First-principles data

* monoclinic HfO2 (P2_1/c), interstitial N complexed with Sn incorporated on the Hf sublattice, charge +2, spin 1/2, about C1 symmetry, nucleus: Hf with 7 O at 2.06 to 2.27 Å and 1 N at 2.38 Å, 2.38 Å from the atom with the most spin: r2SCAN on HSE06 geometries (remark: the isotropic part lacks core polarization) isotropic hyperfine coupling constant of ¹⁷⁷Hf -9.54 MHz, axial part (A∥ − A_iso)/2 of the ¹⁷⁷Hf hyperfine tensor -0.76 MHz